Simulation summary

According to TM, orthorhombic Cs$_2$Fe$_4$SbP$_3$ [Amm2, orthorhombic] (remark: doubtful: it includes the strain energy of another functional's geometry) has a ΔH$_f$ of -0.30 eV atom⁻¹. At the BEEF-vdW level, a neutral zirconium vacancy defect in tetragonal ZrTi$_3$Au$_4$ [P4mm, tetragonal] (32-site supercell) shows a D(E) averaged from about 0.4 eV below to about 0.4 eV above E$_F$ of 0.769 states/eV per atom.